Calculated properties

Q: What does r2SCAN with semicore states give for an O atom (bonded to 2 Ga and 1 Zn at 1.83 to 2.05 Å) (the lower in coupling of 2 such) in amorphous gallium zinc oxide with an atomic Ga:Zn ratio of 1:1 (quenched sample no. 1, free of defects) (remark: such values missed their lab check; a learned potential made the glass)?
A: The C_Q (e²qQ/h) of ¹⁷O is 4.93 MHz.

Task: estimate the LAK on r2SCAN geometries result for an O atom (bonded to 1 In, 2 Ga and 1 Zn; 3.80 Å from the defect) at an O vacancy (charge 0; the missing O was bonded to 3 In; nearest metals In at 1.7 Å, In at 2.1 Å, In at 2.4 Å, Ga at 2.9 Å and Ga at 3.5 Å) in InGaZnO4 quenched into the amorphous state at 3 K ps⁻¹ (remark: such values missed their lab check; a learned potential made the glass).
Answer: C_Q (e²qQ/h) of ¹⁷O -2.43 MHz

Q: What does LAK on r2SCAN geometries give for an O atom (bonded to 3 In; 1.74 Å from the defect) at interstitial H (charge +1; as a hydroxyl; nearest metals Zn at 2.4 Å, In at 2.5 Å, In at 2.8 Å, In at 3.0 Å and In at 3.1 Å) in amorphous In-Ga-Zn oxide (In:Ga:Zn = 5:1:3) (remark: such values missed their lab check; a learned potential made the glass)?
A: The C_Q (e²qQ/h) of ¹⁷O is -3.24 MHz.

Q: What does r2SCAN give for an O atom (bonded to 2 Ga and 2 Zn at 1.89 to 2.12 Å) in amorphous gallium zinc oxide with an atomic Ga:Zn ratio of 1:2 (quenched sample no. 1, free of defects) (remark: such values missed their lab check; a learned potential made the glass)?
A: The C_Q (e²qQ/h) of ¹⁷O is 1.15 MHz and the quadrupole asymmetry parameter η is 0.81.

Q: What does HSE06 on r2SCAN geometries give for an O atom (bonded to 4 In; 3.94 Å from the defect) at an O vacancy (charge 0; the missing O was bonded to 3 In and 1 Zn; nearest metals In at 1.8 Å, Zn at 1.8 Å, In at 2.5 Å, In at 3.1 Å and Zn at 3.6 Å) in non-crystalline In–Ga–Zn oxide with [In]:[Ga]:[Zn] = 4:2:3 (remark: such values missed their lab check; a learned potential made the glass)?
A: The C_Q (e²qQ/h) of ¹⁷O is 2.29 MHz.

Q: What does r2SCAN give for an O atom (bonded to 1 In and 2 Ga; 3.01 Å from the defect) at interstitial H (charge -1; as H on metal; nearest metals Ga at 1.5 Å, Ga at 2.1 Å, In at 2.8 Å, Ga at 2.8 Å and In at 2.9 Å) in amorphous In-Ga oxide (In:Ga = 1:2) (remark: such values missed their lab check; a learned potential made the glass; usually not the lowest form at this charge)?
A: The C_Q (e²qQ/h) of ¹⁷O is 5.22 MHz and the quadrupole asymmetry parameter η is 0.69.

Q: What does LAK on r2SCAN geometries give for an O atom (bonded to 2 In, 1 Ga and 1 Zn; 3.07 Å from the defect) at interstitial H (charge -1; as a hydroxyl; nearest metals Ga at 2.5 Å, Zn at 2.7 Å, In at 2.8 Å, Ga at 3.4 Å and Zn at 3.6 Å) in non-crystalline In–Ga–Zn oxide with [In]:[Ga]:[Zn] = 1:1:4 (remark: such values missed their lab check; a learned potential made the glass; metals trap two of the electrons, and in HSE06 such forms are almost never as stable as charge +1; includes a lasting rearrangement of the glass; the sign means little, as η is near 1)?
A: The C_Q (e²qQ/h) of ¹⁷O is 3.16 MHz.

Task: estimate the r2SCAN result for an O atom (bonded to 3 Ga and 1 Zn; 3.72 Å from the defect) at interstitial H (charge -1; as a hydroxyl; nearest metals Zn at 2.6 Å, Zn at 2.6 Å, Zn at 2.6 Å, Zn at 2.7 Å and Zn at 2.7 Å) in amorphous gallium zinc oxide with an atomic Ga:Zn ratio of 2:1 (remark: such values missed their lab check; a learned potential made the glass; metals trap two of the electrons, and in HSE06 such forms are almost never as stable as charge +1; includes a lasting rearrangement of the glass).
Answer: C_Q (e²qQ/h) of ¹⁷O -1.83 MHz and quadrupole asymmetry parameter η 0.56

Q: What does HSE06 on r2SCAN geometries give for an O atom (bonded to 2 In and 1 Ga; 2.51 Å from the defect) at an O vacancy (charge 0; the missing O was bonded to 1 In, 2 Ga and 1 Zn; nearest metals In at 1.7 Å, Ga at 2.0 Å, Zn at 2.1 Å, Ga at 2.2 Å and In at 3.7 Å) in non-crystalline In–Ga–Zn oxide with [In]:[Ga]:[Zn] = 3:1:2 (remark: such values missed their lab check; a learned potential made the glass; it may ionize in a larger cell; the sign means little, as η is near 1)?
A: The C_Q (e²qQ/h) of ¹⁷O is 4.23 MHz.

Task: estimate the HSE06 on r2SCAN geometries result for an O atom (bonded to 1 In, 1 Ga and 1 Zn; 3.10 Å from the defect) at an O vacancy (charge 0; the missing O was bonded to 1 In, 1 Ga and 2 Zn; nearest metals Zn at 1.5 Å, Ga at 1.7 Å, In at 1.9 Å, Zn at 2.6 Å and Zn at 3.6 Å) in amorphous In-Ga-Zn oxide (In:Ga:Zn = 2:1:2) (remark: such values missed their lab check; a learned potential made the glass).
Answer: C_Q (e²qQ/h) of ¹⁷O 4.01 MHz

Task: estimate the LAK on r2SCAN geometries result for an O atom (neighbours Ga at 1.83 Å (which has 4 O), Ga at 1.86 Å (4 O), Ga at 1.96 Å (6 O); 3.93 Å from the defect) at an O vacancy holding one H (charge -1; as H on metal; the missing O was bonded to 4 Ga; nearest metals Ga at 1.2 Å, Ga at 1.5 Å, Ga at 3.2 Å, Ga at 3.4 Å and Ga at 3.4 Å) in Ga2O3 in the amorphous phase (remark: such values missed their lab check; a learned potential made the glass; metals trap two of the electrons, and in HSE06 such forms are almost never as stable as charge +1).
Answer: C_Q (e²qQ/h) of ¹⁷O 3.53 MHz and quadrupole asymmetry parameter η 0.62

Task: estimate the HSE06 on r2SCAN geometries result for an O atom (bonded to 4 In; 3.31 Å from the defect) at an O vacancy (charge 0; the missing O was bonded to 4 In; nearest metals In at 1.8 Å, In at 2.0 Å, In at 2.6 Å, In at 3.0 Å and In at 3.7 Å) in In2O3 in the amorphous phase (remark: such values missed their lab check; a learned potential made the glass; it may ionize in a larger cell).
Answer: C_Q (e²qQ/h) of ¹⁷O -3.12 MHz

Task: estimate the HSE06 on r2SCAN geometries result for an O atom (bonded to 2 Ga and 2 Zn; 2.69 Å from the defect) at an O vacancy (charge 0; the missing O was bonded to 1 In and 2 Ga; nearest metals In at 1.5 Å, Ga at 1.7 Å, Ga at 2.8 Å, Zn at 3.2 Å and Zn at 3.3 Å) in non-crystalline In–Ga–Zn oxide with [In]:[Ga]:[Zn] = 2:1:1 (remark: such values missed their lab check; a learned potential made the glass).
Answer: C_Q (e²qQ/h) of ¹⁷O -4.26 MHz

Task: estimate the r2SCAN result for an O atom (bonded to 3 In at 2.07 to 2.23 Å) in amorphous In-Ga-Zn oxide (In:Ga:Zn = 4:1:1) (defect-free, quenched sample 2) (remark: such values missed their lab check; a learned potential made the glass).
Answer: C_Q (e²qQ/h) of ¹⁷O 4.91 MHz and quadrupole asymmetry parameter η 0.87

Task: estimate the r2SCAN result for an O atom (bonded to 4 In; 3.49 Å from the defect) at interstitial H (charge -1; as a hydroxyl; nearest metals In at 2.4 Å, In at 2.5 Å, In at 2.6 Å, In at 2.7 Å and In at 2.9 Å) in non-crystalline In–Ga–Zn oxide with [In]:[Ga]:[Zn] = 10:1:1 (remark: such values missed their lab check; a learned potential made the glass; the structure isn't a minimum in HSE06; it may ionize in a larger cell; metals trap two of the electrons, and in HSE06 such forms are almost never as stable as charge +1; includes a lasting rearrangement of the glass).
Answer: C_Q (e²qQ/h) of ¹⁷O 2.10 MHz and quadrupole asymmetry parameter η 0.31

Task: estimate the r2SCAN result for an O atom (bonded to 4 Zn at 1.95 to 2.08 Å) in amorphous In-Ga-Zn oxide (In:Ga:Zn = 5:1:6) (defect-free, quenched sample 4) (remark: such values missed their lab check; a learned potential made the glass).
Answer: C_Q (e²qQ/h) of ¹⁷O -2.85 MHz and quadrupole asymmetry parameter η 0.87

Q: What does LAK on r2SCAN geometries give for an O atom (bonded to 1 In and 2 Ga; 3.01 Å from the defect) at an O vacancy (charge 0; the missing O was bonded to 1 In and 2 Ga; nearest metals Ga at 1.3 Å, Ga at 1.7 Å, In at 2.5 Å, Ga at 3.1 Å and Ga at 3.4 Å) in non-crystalline In–Ga–Zn oxide with [In]:[Ga]:[Zn] = 1:4:1 (remark: such values missed their lab check; a learned potential made the glass)?
A: The C_Q (e²qQ/h) of ¹⁷O is 4.45 MHz.

Q: What does LAK on r2SCAN geometries give for an O atom (bonded to 1 In and 2 Ga; to 3 Ga without the defect; 3.95 Å from the defect) at interstitial H (charge -1; as H on metal; nearest metals Ga at 1.8 Å, In at 2.0 Å, In at 2.7 Å, In at 3.1 Å and In at 3.4 Å) in amorphous indium gallium oxide with an atomic In:Ga ratio of 1:1 (remark: such values missed their lab check; a learned potential made the glass; usually not the lowest form at this charge; includes a lasting rearrangement of the glass; the sign means little, as η is near 1)?
A: The C_Q (e²qQ/h) of ¹⁷O is 4.33 MHz.

Q: What does LAK on r2SCAN geometries give for an O atom (bonded to 3 In; 3.29 Å from the defect) at an O vacancy (charge +2; the missing O was bonded to 1 In and 2 Ga; nearest metals Ga at 2.0 Å, In at 2.4 Å, Ga at 2.6 Å, Zn at 2.6 Å and In at 3.2 Å) in non-crystalline In–Ga–Zn oxide with [In]:[Ga]:[Zn] = 1:2:1 (remark: such values missed their lab check; a learned potential made the glass; includes a lasting rearrangement of the glass)?
A: The C_Q (e²qQ/h) of ¹⁷O is 4.23 MHz.

Q: What does HSE06 on r2SCAN geometries give for an O atom (bonded to 3 In at 2.06 to 2.11 Å) in non-crystalline In–Ga–Zn oxide with [In]:[Ga]:[Zn] = 3:2:1 (quenched sample no. 2, free of defects) (remark: such values missed their lab check; a learned potential made the glass)?
A: The C_Q (e²qQ/h) of ¹⁷O is 5.37 MHz.

Task: estimate the LAK on r2SCAN geometries result for an O atom (bonded to 3 In and 1 Zn at 1.92 to 2.23 Å) in amorphous indium zinc oxide with an atomic In:Zn ratio of 5:1 (quenched sample no. 2, free of defects) (remark: such values missed their lab check; a learned potential made the glass).
Answer: C_Q (e²qQ/h) of ¹⁷O -1.60 MHz

Task: estimate the r2SCAN with semicore states result for an O atom (bonded to 1 In, 1 Ga and 1 Zn at 1.80 to 2.14 Å) in non-crystalline In–Ga–Zn oxide with [In]:[Ga]:[Zn] = 1:3:6 (quenched sample no. 2, free of defects) (remark: such values missed their lab check; a learned potential made the glass).
Answer: C_Q (e²qQ/h) of ¹⁷O 5.23 MHz

Task: estimate the HSE06 on r2SCAN geometries result for an O atom (bonded to 1 In and 2 Zn; 3.61 Å from the defect) at interstitial H (charge -1; as a hydroxyl; nearest metals In at 2.5 Å, Zn at 2.5 Å, In at 2.9 Å, Zn at 3.0 Å and In at 3.2 Å) in non-crystalline In–Ga–Zn oxide with [In]:[Ga]:[Zn] = 2:2:1 (remark: such values missed their lab check; a learned potential made the glass; metals trap two of the electrons, and in HSE06 such forms are almost never as stable as charge +1; includes a lasting rearrangement of the glass).
Answer: C_Q (e²qQ/h) of ¹⁷O 3.78 MHz

Q: What does HSE06 on r2SCAN geometries give for an O atom (bonded to 1 In, 1 Ga and 1 Zn; 2.87 Å from the defect) at an O vacancy holding one H (charge +1; as H on metal; the missing O was bonded to 2 In, 1 Ga and 1 Zn; nearest metals In at 2.1 Å, In at 2.2 Å, Ga at 2.2 Å, Zn at 2.6 Å and Zn at 3.6 Å) in non-crystalline In–Ga–Zn oxide with [In]:[Ga]:[Zn] = 1:3:2 (remark: such values missed their lab check; a learned potential made the glass)?
A: The C_Q (e²qQ/h) of ¹⁷O is 4.75 MHz.